Simulation summary

Q: What does mBJ give for AlGa₂As₃ (Cm, monoclinic)?
A: The direction-averaged hole mass mh (harmonic mean) is 0.218 m0.